Calculated properties

r2SCAN on r2SCAN+rVV10 geometries run on unsupported 8-cation-layer HfO2 (112) slab cleaved from the tetragonal P42/nmc phase, indexed with a = 3.6 Å, b = 3.6 Å, c = 5.2 Å, clean slab biaxially strained by -1.5% (remark: not checked against measurements; it may have no barrier to the lower form; only metastable) finished: E_surf (mean of both faces, relative to the equally strained crystal) = 1.7 J/m2, E − E_bulk(monoclinic P21/c, unstrained) = 646.2 meV per cation, absolute value of the vacuum-level discontinuity across the film = 0.00 eV
transition-state theory on HSE06-D3(BJ)//r2SCAN+rVV10 run on amorphous Si3N4 with 4.3 NH2 and 4.3 NH per nm², reaction [C5H9O2]* + MoO2Cl2 → Cl* + [C5H9O2]MoO2Cl at a full inhibitor layer of pivalic acid (bound by tBuCOOH + NH2* → C5H9O2* + NH3; 3.4 per nm²), less one molecule per cell,, 1.16 nm² cell, gas at 10 Pa (remark: not checked against measurements; from a constrained structure, not a true saddle; its edge-sharing tetrahedra may be unusually reactive; one patch of a glass that a learned potential made; the slab has a lower form; with estimated vibrations) finished: log k (base 10, k in s⁻¹) for the surface reaction from the adsorbed state at 400 °C = 1.9
HSE06 on r2SCAN+rVV10 geometries run on layered hexagonal (held flat) ZnO with Mg on 50% of the cation sites, clamped to the wurtzite phase's (0001) plane at 0% biaxial strain, one quasi-random Zn24Mg24O48 cell (remark: not checked against measurements) finished: highest occupied level with respect to that of the wurtzite film, using the anions for alignment = 0.21 eV, lowest unoccupied level with respect to that of the wurtzite film, using the anions for alignment = 0.58 eV
r2SCAN+rVV10 run on brookite TiO2 with 2 Er substituting for Ti and 1 O vacancy per 8 formula units, lowest-energy configuration in the search, zero-stress geometry, symmetry P-1 (remark: not checked against measurements; the brookite cell is partly reconstructed; the brookite cell's phonons weren't tested) finished: average length of the bonds to titanium = 1.915 angstrom, Ti effective coordination number = 5.1, average length of the bonds to erbium = 2.262 angstrom, Er effective coordination number = 6.8
transition-state theory on HSE06-D3(BJ)//r2SCAN+rVV10 run on methylated a-SiO2 slab modeling SiOCH, bearing 2.8 Si-CH3 groups and 1.4 OH groups per nm², reaction O-H* + Ru(tmm)(CO)3 → O-Ru(CO)3(tmm·H)* (Ru(tmm)(CO)3 = tricarbonyl(trimethylenemethane)ruthenium) at a full inhibitor layer of butyltrihydroxysilane (bound by Si(nBu)(OH)3 → SiC4H11O3* + H*; 2.8 per nm²), less one molecule per cell,, 1.45 nm² periodic slab, gas held at 10 Pa (remark: not checked against measurements; a higher saddle may lie on the way; a surface atom is drawn up, over an unknown barrier; an unconfirmed saddle; one patch of a glass that a learned potential made; the product can fall back, so it assumes a further step that takes 1 s; the slab may have a lower form; with estimated vibrations) finished: log10 of the net turnover frequency in s⁻¹ at 150 °C, neglecting competing reactions = -14.5, log10 of the net turnover frequency in s⁻¹ at 250 °C, neglecting competing reactions = -13.3, log10 of the net turnover frequency in s⁻¹ at 350 °C, neglecting competing reactions = -13.4
optB88-vdW//rev-vdW-DF2 run on CO adlayer on the W(110) surface, in-plane cell area 1.14 nm² (remark: at best metastable in rev-vdW-DF2; a forced packing, past saturation) finished: adsorption energy per adsorbate averaged over the adlayer, 18.4 per square nanometre, negative if bound = -0.80 eV
r2SCAN meta-GGA run on non-crystalline Ga-Zn oxide of metal composition Ga:Zn = 1:2, Zn atom (neighbours O at 1.93, 1.96, 2.03 and 2.17 Å; nearest metal Zn at 3.02 Å; 4.6 Å from the defect) at an O vacancy (charge +1; the missing O was bonded to 4 Zn; nearest metals Zn at 1.8 Å, Zn at 2.0 Å, Zn at 2.1 Å, Ga at 2.9 Å and Zn at 3.0 Å) (remark: not checked against measurements; a learned potential made the glass; the isotropic part lacks core polarization; this form is never the stable one in HSE06) finished: ⁶⁷Zn isotropic hyperfine parameter A_iso = 14.4 MHz, principal ⁶⁷Zn HFCC (smallest in magnitude) = 13.6 MHz, principal ⁶⁷Zn hyperfine coupling constant of intermediate magnitude = 14.2 MHz, largest-magnitude ⁶⁷Zn A-tensor principal component = 15.4 MHz
RPBE at r2SCAN's lattice run on hexagonal GaN, B dopant on a Ga site, charge 0, C3v symmetry, local vibrational mode: the 3rd highest of 4, 2-fold degenerate, in a phonon gap (remark: its lab check passed, but had no case like this) finished: harmonic vibrational wavenumber = 450 1/cm